Calculations on Pb3CdSe4 (Amm2) (on the lattice of Pb3CdS4) with B1WC yield a calculated lowest direct bandgap of 1.094 eV. With DFT-PBEsol, we obtain for Pb$_{5}$SSe$_{3}$Te (I4mm) a calculated band-gap energy of 0.26 eV. Calculations on GaSF (P3m1) (at 0.5 GPa) with vdW-DF2 yield an average electron effective mass of 0.27 m0. Calculations on BaPbNCl (Pmm2) with DFT (LDA) yield an electronic density of states near the Fermi level (within about 0.2 eV) of 0.277 states/eV per atom and an average Fermi velocity of 4.154 10⁵ m/s. Calculations on ZnCd$_{5}$O$_{6}$ (P31m) with M05-2X yield a calculated lowest direct bandgap of 4.144 eV. Calculations on Al3B3N3SbP2 (P31m) (+0.75% biaxial strain in the (0001) plane) with evGW0@PBEsol yield a calculated band-gap energy of 1.38 eV. With hybrid DFT (HSE06), we obtain for Ag$_{5}$Se$_{2}$Cl (C2/m) an E$_{form}$ of -0.25 eV/atom. With HSE06+D3(BJ), we obtain for C$_{18}$H$_{10}$Cl$_{2}$ (P$\bar{1}$) (at 2 GPa) a calculated lowest direct bandgap of 1.621 eV and a reciprocal of the direction-averaged inverse hole effective mass of 2.195 m0. Calculations on C10H8I2F2N2Pt (P-1) (at 0.5 GPa) with HSE06+D3(BJ) yield a calculated band-gap energy of 2.96 eV. With DFT (r2SCAN), we obtain for NbGaF$_{3}$ (Pm$\bar{3}$m) a unit-cell edge length a of 4.239 Å, a mass per unit volume of 4.789 g/cm^3 and a mean NN distance of 2.295 Å. With DFT-PBEsol, we obtain for Pt5NiAl6 (Cmmm) an electronic density of states near the Fermi level (within about 0.4 eV) of 0.359 states/eV per atom. Calculations on Pt$_{4}$CoNiCu$_{8}$ (P2/m) with DFT (LDA) yield an electronic density of states near the Fermi level (within about 0.4 eV) of 0.628 states/eV per atom, a spin polarisation of the electronic states near the Fermi level of -34.58 % and a largest single-site spin moment (m$_{max}$) of 1.527 μB. Calculations on RuNi3Al4 (P4/mmm) with rSCAN yield an electronic density of states near the Fermi level (within about 0.2 eV) of 0.342 states/eV per atom. With DFT (r2SCAN), we obtain for Rb$_{2}$NaCrI$_{6}$ (P$\bar{3}$m1) a largest single-site spin moment (m$_{max}$) of 3.214 μB. Calculations on Ti$_{4}$RuAu (P4/mmm) with rMS-RPBEl yield a volume of 16.2 Å³ per atom. Calculations on AsCl$_{5}$ (P2$_{1}$/c) (on the lattice of SbCl5) with optPBE-vdW yield a calculated band-gap energy of 1.18 eV. With PET-OMat-S (machine-learned potential), we obtain for ScCu$_{2}$Ni$_{2}$In (P$\bar{4}$m2) a VRH shear modulus G of 52.08 GPa, a Young's modulus (Voigt–Reuss–Hill average) of 136.7 GPa, an elastic stiffness coefficient c$_{11}$ of 197.9 GPa, an elastic stiffness coefficient c$_{12}$ of 71.97 GPa, an elastic stiffness coefficient c$_{13}$ of 94.78 GPa and an elastic stiffness coefficient c$_{33}$ of 173.8 GPa. Calculations on YUO$_{4}$ (P4/mmm) (+2.4% biaxial strain in the (001) plane, other dimensions held) with MGGAC (remark: doubtful) yield a calculated band-gap energy of 0.00 eV. Calculations on post-aragonite SrCO3 (Pmmn) with hybrid DFT (HSE06) yield a unit-cell edge length a of 5.128 Å, a unit-cell edge length b of 5.202 Å, a lattice parameter c of 4.456 Å, a mass per unit volume of 4.125 g/cm^3 and a mean NN distance of 1.550 Å. As measured, SrCO3 (strontianite, Pnma) has a density of 3.785 g/cm³ (299 K, X-ray cell volume). With r²SCAN+D3(BJ), we obtain for simple cubic P (at 10 GPa) an electronic density of states near the Fermi level (within about 0.2 eV) of 0.271 states/eV per atom and an average Fermi velocity of 17.01 10⁵ m/s. Calculations on CaAgSn2 (P4/nmm) (on the lattice of CaAgBi2) with SOGGA yield an electronic density of states near the Fermi level (within about 0.2 eV) of 0.512 states/eV per atom. Calculations on CsNaZn$_{2}$P$_{2}$ (P4mm) with MACE-MPA-0 (machine-learned potential) (remark: without LO-TO splitting) yield an ω$_{max}$(Γ) of 272 cm⁻¹. With DFT (r2SCAN), we obtain for B2 IrAl (Pm-3m) (+1.5% uniaxial strain along [001], other dimensions held) (remark: doubtful: the average over energy may be far from the value at the Fermi level itself, and can even change the other way) an electronic density of states near the Fermi level (within about 0.2 eV) of 0.311 states/eV per atom. With DFT-PBEsol, we obtain for LiAuH2S2 (Pm) an E$_{form}$ of -0.35 eV/atom.